Simulation summary

compound  symmetry  functional  result
orthorhombic BaCaCdAs2  Cmc21, No. 36  r²SCAN+D3(BJ)-ATM  effective mass of electrons 0.34 m0
CsCl-type ruthenium monosilicide  -  HSE03  electronic DOS in a window of about ±0.4 eV centered on the Fermi energy 0.125 states/eV per atom